Calculated properties

r2SCAN run on Ga6Ag5Mg [C2/m] finished: shortest nearest-neighbor distance = 2.766 Å
WC run on CoLi17O18 [R3m], far pair (remark: doubtful: the moment doesn't fit the electron count, so bands are partly filled on this k-mesh) finished: total magnetic moment per cell = 8.792 μ_B, largest single-site spin moment (m_max) = 2.739 μ_B
HSEsol run on ordered AgCl0.5Br0.5(1 1 0) surface [I-42d], 8.5 Å film finished: theoretical energy gap = 2.8 eV
HSE06 run on AlMg2NaSe4(1 0 0) surface [I-42m], 12.6 Å film finished: specific surface energy = 0.6 J m⁻²
HSE06 run on Li2SiTeO6 [R3], Ta substituting for Te, 1 in 7 finished: theoretical largest eigenvalue gap in the neighborhood of the Fermi level = 4.865 eV, theoretical E_gap (HOMO-LUMO) = 0.718 eV, total magnetic moment per cell = 1 μ_B, largest single-site spin moment (m_max) = 0.172 μ_B
HSE06 run on Na3H2I, (100) surface slab, about 9 Å thick (on the ordered crystal's own axes), with Rb for the outermost Na finished: E_vac − E_CBM = 0.6 eV
optB86b-vdW run on ZnIr3Sc2(10-10) surface [P-3m1], 11.5 Å film (remark: doubtful: it includes the strain energy of another functional's geometry) finished: specific surface energy = 2.3 J m⁻²
PBEsol run on Os2NpSi2(1 0 0) surface [I4/mmm], 4.1 Å film finished: magnetization M = 0.4 Bohr magnetons per atom
HSE06 run on VHfGe [P4/nmm] finished: theoretical energy gap = 0.0 eV
r2SCAN run on Al5AsTe4 [Immm] finished: theoretical energy gap = 0.0 eV
r²SCAN+SOC run on SnTi2(0 0 1) surface [I4/mmm], 4.5 Å film finished: density of states within about 0.2 eV of the Fermi energy = 1.564 states/eV per atom
HSE06 run on CuAu14Ge [Amm2], Va(Au)⁰ (site 3 of 7), 32-atom cell finished: density of states within about 0.4 eV of the Fermi energy = 0.257 states/eV per atom
PBE0 run on wolframite-type scandium tantalate, Ag(Sc), 25% Ag finished: theoretical largest eigenvalue gap in the neighborhood of the Fermi level = 3.007 eV, theoretical E_gap (HOMO-LUMO) = 2.392 eV, total magnetic moment per cell = 2 μ_B, largest single-site spin moment (m_max) = 0.890 μ_B
r2SCAN run on HgSe (mercury selenide) [Pmn2_1], (1 0 0) slab, 15.8 Å film finished: specific surface energy = -0.1 J m⁻²
HSE06 run on L12 Rh3Ti, Al(Ti), 1 in 8 finished: density of states within about 0.4 eV of the Fermi energy = 0.575 states/eV per atom
PET-OMat-S (machine-learned potential) run on Cu2CdSiS3Se [Cm] (remark: without LO-TO splitting) finished: ω_max(Γ) = 474 cm^-1